inverse Heusler Mn2CoGe in F-43m by vdW-DF-cx (remark: doubtful: it includes the strain energy of another functional's geometry) → energy of formation -0.13 eV/atom
ZrRuFeSn in F-43m, neutral Fe-on-Sn antisite, 32-atom cell, from the pure elements by DFT-LDA (remark: doubtful: it includes the strain energy of another functional's geometry) → defect formation energy 2.48 eV
M-type gadolinium tantalate by HSE → computed widest gap near the Fermi level 5.623 eV, computed gap between filled and empty levels 5.623 eV, largest spin moment on one atom 6.843 μB
PtPd2Al in I4/mcm, no. 140 by GGA-PBEsol → volume 14.3 Å³/atom
Ca3HfPd4 in P4/mmm, no. 123, neutral C interstitial, 32-atom supercell, referenced to the pure elements by GGA-PBEsol (remark: doubtful) → defect formation energy 0.35 eV
Hg2Zn2S3Te in P3m1, (11-20) surface, 4.0 Å film by HSE → ionization energy 6.26 eV
TaCo2B4(001) slab in Immm, no. 71, 18.5-Å-thick slab by v2-sregTM → computed band gap 0.00 eV
Pd5Ni in R32, no. 155, Cd on the Pd site (next to 3 Ni and 9 Pd), on 1 of 20 sublattice sites by GGA-PBEsol → density of states within about 0.4 eV of the Fermi level 1.587 states/eV per atom, spin polarisation near the Fermi level -37.65 %, net spin moment of the cell 8.643 μB, largest spin moment on one atom 0.929 μB
Hf2VS4Te2, sheet by HSE (remark: doubtful: this k-mesh is coarse for a metal) → work function 6.03 eV
molybdenum dioxydichloride in Pmc2_1, no. 26, nanosheet, N = 2 layers by HSE → computed smallest direct gap 3.311 eV
ordered Mg0.5Zn0.5S(010) slab in Pmc2_1, no. 26, 13.5-Å-thick slab by mBEEF → ionization energy 6.54 eV
LaZn4(110) slab in Cmcm, no. 63, 15.9-Å-thick slab by HISS → density of states within about 0.2 eV of the Fermi level 0.444 states/eV per atom